NaBiTiO$_4$ (Pbcm, No. 57)
functional: r²SCAN+rVV10
electron effective mass: 1.10 m_e

LaBiGa$_2$O$_6$ (Cmc2$_1$, No. 36)
functional: r²SCAN, without spin-orbit coupling, over all directions
electron effective mass: 0.90 m_e